{"compound": "HfCrN2", "space_group": "P4/mmm", "method": "DFT-r2SCAN", "calculated band gap [eV]": 0.0}
{"compound": "KBiZr2O6", "space_group": "P4/mmm", "method": "DFT-r2SCAN", "remark": "doubtful: it includes the strain energy of another functional's geometry", "formation energy [eV per atom]": -2.8}
{"compound": "Sb8Se3Te", "space_group": "P3m1", "method": "SCAN", "remark": "doubtful", "density of states within about 0.4 eV of the Fermi level [states/eV per atom]": 0.429}
{"compound": "W4Se5Te3", "space_group": "P3m1", "method": "DFT-r2SCAN", "remark": "doubtful: it includes the strain energy of another functional's geometry", "formation energy [eV per atom]": -0.1}
{"compound": "ZrHfO4", "space_group": "P2_1/c", "system": "under uniaxial strain of -0.75% in the [001] direction", "method": "DFT-PBEsol", "calculated smallest direct gap [eV]": 3.712}
{"compound": "MnCoS", "space_group": "F-43m", "system": "at 6 GPa", "method": "DFT-PBEsol", "volume [Å³ per atom]": 12}
{"compound": "Pt3CoSi4", "space_group": "P2_1/m", "system": "biaxially strained by +3% in the (010) plane", "method": "DFT (LDA)", "volume [Å³ per atom]": 14}
{"compound": "Bi4As", "space_group": "I4/mmm", "method": "DFT-PBE", "lowest optical phonon at the zone centre (negative if imaginary) [cm⁻¹]": -34.00}
{"compound": "RhCoAl2", "space_group": "P4/mmm", "method": "DFT-PBEsol", "remark": "without LO-TO splitting", "highest zone-center phonon frequency [cm⁻¹]": 424}
{"compound": "SrZrPt2Bi2", "space_group": "R3m", "method": "RPBE", "remark": "doubtful: it includes the strain energy of another functional's geometry", "formation energy [eV per atom]": -0.7}
{"compound": "RuCoNiSi6", "space_group": "P3m1", "system": "under uniaxial strain of +2% in the [11-20] direction", "method": "DFT-PBE", "lattice constant a [Å]": 3.852, "lattice constant c [Å]": 9.569, "density [g/cm³]": 5.155, "mean distance to the nearest neighbour [Å]": 2.336, "shortest distance from Ru to its first shell of neighbours [Å]": 2.401, "longest distance from Ru to its first shell of neighbours [Å]": 2.507}
{"compound": "MgCdZn2S4", "space_group": "P3m1", "method": "SevenNet-0 (machine-learned potential)", "formation energy [eV per atom]": -0.9}
{"compound": "YAl3O6", "space_group": "R3", "system": "under uniaxial strain of -2.4% in the [0001] direction", "method": "DFT (LDA)", "volume [Å³ per atom]": 9}
{"compound": "wolframite-type ScNbO4", "system": "biaxially strained by -2% in the (001) plane", "method": "PET-OMAD-S (machine-learned potential)", "energy relative to the unstrained cell [meV/atom]": 8.702, "mean in-plane stress, positive in tension [GPa]": -6.183}
{"compound": "Ge2BiSbTeSe4", "space_group": "Cm", "system": "biaxially strained by -1.2% in the (100) plane", "method": "HSE06@PBE", "calculated smallest direct gap [eV]": 0.458}
{"compound": "ZB GaAs", "method": "GW (G₀W₀@LDA)", "calculated band gap [eV]": 0.9, "lab value": "band gap 1.43 eV (zincblende)"}